zinc-blende ZnS(110), with one H2S for each top Zn, a third of them split into SH and H, recoil ejection of Zn(SH) from the surface, kick along the outward normal to the group Zn(SH) as a whole, which has 3 Zn-S bonds to the surface and whose Zn lies 2.71 Å below the highest atom, 1.22 nm² cell at 0 K, one trajectory after a recoil of 10.83 eV | r2SCAN molecular dynamics | perpendicular kinetic energy E_⊥ of Zn(SH) at 275.52 fs 0.49 eV